Calculated properties

Fe3NiCo2 in Cmmm | HSE06 (remark: doubtful: the cell isn't fully relaxed) | density of states within about 0.2 eV of the Fermi level 0.250 states/eV per atom | spin polarisation near the Fermi level -17.09 % | largest spin moment on one atom 3.407 μB
BaAgCu in P-6m2 | LDA | density of states within about 0.2 eV of the Fermi level 0.455 states/eV per atom | mean Fermi velocity 5.166 10⁵ m/s
Zn-Zr-Sn compound ZnZr2Sn in I4/mmm, #139, on the lattice of MgZr2Sn | PBEsol | density of states within about 0.2 eV of the Fermi level 0.631 states/eV per atom | mean Fermi velocity 4.557 10⁵ m/s | Drude plasma energy (mean over directions) 4.319 eV | Drude plasma energy (in the basal plane) 4.790 eV | Drude plasma energy (along c) 3.176 eV | resistivity times mean free path, ρλ (mean over directions) 13.99 10⁻¹⁶ Ω m²
CrB-type scandium monosilicide | r2SCAN | density of states within about 0.2 eV of the Fermi level 0.481 states/eV per atom | mean Fermi velocity 4.522 10⁵ m/s | Drude plasma energy (mean over directions) 4.000 eV | resistivity times mean free path, ρλ (mean over directions) 15.07 10⁻¹⁶ Ω m²
Pd-Au-Sn compound PdAu4Sn in C2/m, #12 | LDA | density of states within about 0.2 eV of the Fermi level 0.342 states/eV per atom
Sc-Co-Pd compound Sc2CoPd in P4/mmm, #123 | rMS-RPBEl | density of states within about 0.2 eV of the Fermi level 0.397 states/eV per atom | mean Fermi velocity 6.345 10⁵ m/s | spin polarisation near the Fermi level 30.65 % | largest spin moment on one atom 1.291 μB
Ta-Ti-W-Mo compound TaTi2W2Mo in Amm2, #38 | HSE06 | density of states within about 0.2 eV of the Fermi level 0.651 states/eV per atom
Sc-Nb-Co compound ScNbCo4 in F-43m, #216 | HSE06 | density of states within about 0.2 eV of the Fermi level 0.663 states/eV per atom
InBi in P63mc | HSE12s | density of states within about 0.2 eV of the Fermi level 0.031 states/eV per atom
ordered Sn0.5Ge0.2Si0.3 in Imm2, #44 | rev-vdW-DF2 | density of states within about 0.2 eV of the Fermi level 0.117 states/eV per atom
dizirconium silicide (Zr2Si) in P-62m, #189 | r2SCAN | density of states within about 0.2 eV of the Fermi level 0.641 states/eV per atom
Ba-Sr-Na compound Ba2SrNa in Pmmm, #47, on the lattice of Ba2SrCa | TM | density of states within about 0.2 eV of the Fermi level 1.182 states/eV per atom | mean Fermi velocity 2.804 10⁵ m/s
RuPtCuAl3 in Amm2 | BLYP | density of states within about 0.2 eV of the Fermi level 0.513 states/eV per atom
Zr-Zn-Sn compound ZrZnSn2 in P4/mmm, #123, at 1.5 GPa | PBEsol | density of states within about 0.2 eV of the Fermi level 0.548 states/eV per atom | mean Fermi velocity 6.619 10⁵ m/s
ZrCoNiSi2 (zirconium cobalt nickel silicide) in I-4m2, #119 | r2SCAN+SOC | density of states within about 0.2 eV of the Fermi level 0.393 states/eV per atom | largest spin moment on one atom 0.971 μB | largest orbital moment on one atom, in size 0.037 μB
Sc3As2S in P-3m1, #164 | TM | density of states within about 0.2 eV of the Fermi level 0.296 states/eV per atom
ScPdAu4 in C2/m | PBEsol | density of states within about 0.2 eV of the Fermi level 0.433 states/eV per atom | shear modulus (Hill average) 46.05 GPa | Young's modulus (Hill average) 126.3 GPa | Drude plasma energy (mean over directions) 4.383 eV | resistivity times mean free path, ρλ (mean over directions) 14.83 10⁻¹⁶ Ω m² | Poisson's ratio (Hill average) 0.371
Ti2N in Pmmn, on the lattice of Mo2N | HSE06 | density of states within about 0.2 eV of the Fermi level 0.630 states/eV per atom
HfTiNbC3 (hafnium titanium niobium carbide) in I4mm, #107 | PBEsol | density of states within about 0.2 eV of the Fermi level 0.264 states/eV per atom | shear modulus (Hill average) 205.4 GPa | Young's modulus (Hill average) 493.5 GPa | elastic constant C11 539.9 GPa | elastic constant C12 171.5 GPa | elastic constant C13 112.8 GPa
Ti-Mo-Al compound TiMo4Al3 in I4/mmm, #139 | HSE06 | density of states within about 0.2 eV of the Fermi level 0.426 states/eV per atom
Cu-In compound Cu2In in Fd-3m, #227 | HSE06 | density of states within about 0.2 eV of the Fermi level 0.178 states/eV per atom
CrMn2Pd in Fm-3m | WC | density of states within about 0.2 eV of the Fermi level 2.597 states/eV per atom | mean Fermi velocity 1.370 10⁵ m/s | spin polarisation near the Fermi level 0.59 % | largest spin moment on one atom 3.483 μB
B31 nickel monosilicide, +1% uniaxial strain along [100] | PBEsol | density of states within about 0.2 eV of the Fermi level 0.244 states/eV per atom | energy relative to the unstrained cell 0.649 meV/atom | uniaxial stress, positive in tension 1.923 GPa
vanadium aluminum carbide MAX phase in P63/mmc, #194, -1.5% biaxial strain in the (10-10) plane | LDA | density of states within about 0.2 eV of the Fermi level 0.550 states/eV per atom
Ba2CoAuN in P4/mmm | r2SCAN+rVV10 | density of states within about 0.2 eV of the Fermi level 0.437 states/eV per atom
Ag-Pt-Zn compound AgPt2Zn in I-4m2, #119, on the lattice of RhPt2Zn | HSE03 | density of states within about 0.2 eV of the Fermi level 0.384 states/eV per atom | mean Fermi velocity 6.765 10⁵ m/s
V-Pt compound V5Pt in Cmmm, #65 | MVS | density of states within about 0.2 eV of the Fermi level 0.802 states/eV per atom
Au-Pd-In compound Au3Pd2In in P-6m2, #187, on the lattice of Au3Ag2In | HSE06 | density of states within about 0.2 eV of the Fermi level 0.281 states/eV per atom
rock-salt ZrN in Fm-3m, +2.4% uniaxial strain along [001], other dimensions held | HSE06 | density of states within about 0.2 eV of the Fermi level 0.287 states/eV per atom | mean Fermi velocity 11.59 10⁵ m/s | energy relative to the unstrained cell 11.86 meV/atom | uniaxial stress, positive in tension 12.26 GPa
Ba-Pt-Zn compound BaPtZn in P63/mmc, #194 | vdW-DF-cx | density of states within about 0.2 eV of the Fermi level 0.443 states/eV per atom
VZrCN in P4/nmm, #129, on the lattice of VTiCN | vdW-DF-C09 | density of states within about 0.2 eV of the Fermi level 0.456 states/eV per atom
Ta-Fe-Rh compound TaFeRh2 in P4/mmm, #123, on the lattice of TaRuRh2 | BEEF-vdW | density of states within about 0.2 eV of the Fermi level 0.866 states/eV per atom | mean Fermi velocity 3.482 10⁵ m/s | spin polarisation near the Fermi level -29.27 % | largest spin moment on one atom 2.443 μB